Crystal; Case; Method; Remark; Result
reaction NiCp(NO)* → Ni(cyclo[CCHCHCHCH])(NO)* + H* on Ni-terminated δ-Ni2Si(100) (axes b < a < c); -; optB88-vdW//rev-vdW-DF2; this method puts whole depositions too far uphill; reaction energy at infinite separation of the adsorbed species 0.91 eV
dissociation step *CH3C(CH)NCCHN → *CH3C(CH)NC + *HCN on the (100) facet of CoSi terminated by both Co and Si; -; RPBE//rev-vdW-DF2; not checked against measurements; reaction energy at infinite separation of the adsorbed species -0.03 eV
reaction CoCp(CO)2* + H* → Co(CO)2* + CpH* on Co(0001); -; RPBE//rev-vdW-DF2; this method puts whole depositions too far uphill; reaction energy at infinite separation of the adsorbed species 0.69 eV
amorphous Si3N4 with 4.3 NH2 and 4.3 NH per nm², carrying the product of Ru(dmbd)(CO)3 → Ru(dmbd)(CO)2* + CO; reaction Ru(dmbd)(CO)2* + H2 → Ru(dmbd)(CO)(H2)* + CO (with the co-reactant's H-H bond parted), 1.16 nm² periodic slab model; HSE06-D3(BJ)//r2SCAN+rVV10; "not checked against measurements; its edge-sharing tetrahedra may be unusually reactive; one patch of a glass that a learned potential made; the slab has a lower form"; "reaction energy from the separated reactants to the adsorbed products 1.16 eV; E(separated products) − E(separated reactants) 1.30 eV; byproduct desorption energy, E_des 0.14 eV"
the reaction AlHCl* → AlCl* + H* on Al-terminated RuAl(100); -; rev-vdW-DF2; this method puts whole depositions too far uphill; reaction energy at infinite separation of the adsorbed species 0.62 eV
dried amorphous SiO2, with strained, exposed Si and 1.4 free OH per nm²; reaction SiH3Cl → SiH3* + Cl*, 1.45 nm² cell; rev-vdW-DF2//r2SCAN+rVV10; "not checked against measurements; one patch of a glass that a learned potential made; the slab has a lower form"; reaction energy from the separated reactants to the adsorbed products -2.69 eV
otherwise clean pseudomorphic Si0.5Ge0.5(001)-2×1 on Si (−2.0% in-plane strain); "reaction BCl2* → BCl* + Cl* (decomposition of an adsorbed fragment; the group's Cl moves to a surface Si atom that is two bonds from its site, and its B atom bonds to a surface Ge atom that is two bonds from its site) at the two atoms of one dimer (Si-BCl2 and Si-Cl), 2.36 nm² simulation cell"; rev-vdW-DF2//r2SCAN+rVV10; "not checked against measurements; one random arrangement of the alloy"; ΔE_rxn, product at the best site found -0.01 eV
NH2N* dissociation to NHN* + H* at the (111) surface of rhodium; -; RPBE//rev-vdW-DF2; not checked against measurements; reaction energy at infinite separation of the adsorbed species 0.16 eV
BPSG with an atomic ratio B:P:Si = 3:2:14 (modeled as Si28B6P4O75); reaction B-O + NH3 → B-NH2 + H-O of one molecule with one B-O bond, for one 1.38 Å B–O bond chosen for a low-energy transition state, attacked B bonded to 3 O, leaving O bonded to 1 B and 1 P with a bond angle of 140°; r2SCAN on r2SCAN+rVV10 geometries; "the same calculation in r2SCAN+rVV10 missed its lab check on reaction energies; the glass is a bond-switching model; other bonds change too"; ΔE_rxn (vs. free molecule + empty glass, negative = favourable) 0.13 eV
CHCHCCHCH* dissociation into CHCHCCHC* and H* on the Si-terminated C49-TiSi2(021) surface (a < c < b); -; rev-vdW-DF2; not checked against measurements; reaction energy at infinite separation of the adsorbed species 0.28 eV
the reaction CH3CH2CH2CH2* → CH3CH2CH2CH* + H* on Al/Sc-terminated Al3Sc(111); -; RPBE//rev-vdW-DF2; not checked against measurements; reaction energy at infinite separation of the adsorbed species -0.16 eV
reaction Pt(Cp)* → Pt* + (Cp)* on Si-terminated PtSi(011) (axes b < a < c); -; rev-vdW-DF2; this method puts whole depositions too far uphill; reaction energy at infinite separation of the adsorbed species 0.43 eV
pristine Mo(110) surface; reaction InMe3 → InMe2* + Me* (dissociative adsorption), 1.12 nm² simulation cell; RPBE//r2SCAN+rVV10; "not checked against measurements; other bonds change too"; reaction energy relative to the separated reactants -2.52 eV
the reaction Mo(NH)(CO)* → Mo(CO)* + NH* on Mo/N-terminated β-Mo2N(001); -; rev-vdW-DF2; this method puts whole depositions too far uphill; reaction energy at infinite separation of the adsorbed species 0.44 eV
fluorinated bixbyite In2O3(111) with 3.4 F/nm²; ligand transfer F* + SOCl2 → Cl* + SOFCl, which hands Cl to a top In atom (originally bonded to 3 O and 3 F), in-plane supercell area: 1.78 nm2; HSE06-D3(BJ)//r2SCAN+rVV10; "not checked against measurements; the product has a lower form"; "energy of reaction between the separated reactants and the separated products 0.85 eV; reaction energy of the product desorption step 0.67 eV"
OH-terminated amorphous TiO2 (4.1 OH nm⁻²); reaction O-H* + HfCpCl3 → O-HfCl3* + CpH (HfCpCl3 = trichloro(cyclopentadienyl)hafnium), 1.46 nm² periodic slab model; rev-vdW-DF2//r2SCAN+rVV10; "not checked against measurements; one patch of a glass that a learned potential made"; "reaction energy from the separated reactants to the adsorbed products -0.90 eV; E(separated products) − E(separated reactants) -0.42 eV; byproduct desorption energy, E_des 0.48 eV"
a-WO3 surface (4.1 OH nm⁻²) representing the native oxide of tungsten; reaction Hf(MeCp)2Me(OMe) → Hf(MeCp)2(OMe)* + Me* (Hf(MeCp)2Me(OMe) = methoxo(methyl)bis(methylcyclopentadienyl)hafnium), 1.46 nm² periodic slab model; r2SCAN+rVV10; "not checked against measurements; one patch of a glass that a learned potential made"; reaction energy from the separated reactants to the adsorbed products -1.95 eV
the reaction CH2* → CH* + H* on Al-terminated Al3Ta(110); -; optB88-vdW//rev-vdW-DF2; not checked against measurements; reaction energy at infinite separation of the adsorbed species 0.64 eV
surface reaction TaI2_ads + H_ads → TaI_ads + HI_ads on Si-terminated TaSi2(10-12); -; r2SCAN+rVV10//rev-vdW-DF2; "this method puts whole depositions too far uphill; the surface itself rearranges"; reaction energy at infinite separation of the adsorbed species 1.70 eV
a-HfAl2O5; reaction Al-O + HF → Al-F + H-O of one molecule with one Al-O bond, lowest located in a site search for this bond type; r2SCAN on r2SCAN+rVV10 geometries; "the same calculation in r2SCAN+rVV10 missed its lab check on reaction energies; a learned potential made the glass; the search is unsure in glasses with a metal; includes a lasting rearrangement of the glass"; ΔE_rxn (vs. free molecule + empty glass, negative = favourable) -1.51 eV
the reaction SiH3Cl* → SiH3* + Cl* on Si-terminated CoSi2(111); -; r2SCAN+rVV10//rev-vdW-DF2; not checked against measurements; reaction energy at infinite separation of the adsorbed species -1.03 eV
OH-terminated amorphous Al2O3 (7.2 OH nm⁻²); "reaction [C2H3O2]* + Mo(cht)(CO)3 → [C2H3O2]Mo(cht)(CO)2* + CO (Mo(cht)(CO)3 = tricarbonyl(cycloheptatriene)molybdenum) at a full inhibitor layer of acetic acid (bound by AcOH + OH* → C2H3O2* + H2O; 5.4 per nm²), less one molecule per cell,, 1.11 nm² periodic slab model"; ωB97M-V//r2SCAN+rVV10; "not checked against measurements; one patch of a glass that a learned potential made; the reference layer relaxed to a lower form; the slab has a lower form"; "reaction energy from the separated reactants to the adsorbed products -0.02 eV; E(separated products) − E(separated reactants) 0.34 eV"
NbBr2* → NbBr* + Br* on the Si-terminated NbSi2(10-12) surface; -; rev-vdW-DF2; "this method puts whole depositions too far uphill; the surface itself rearranges"; reaction energy at infinite separation of the adsorbed species -0.02 eV
TiBr4(ads) + AlI2(ads) → AlBrI2(ads) + TiBr3(ads) on Al-terminated γ-TiAl(110); -; rev-vdW-DF2; this method puts whole depositions too far uphill; reaction energy at infinite separation of the adsorbed species 0.25 eV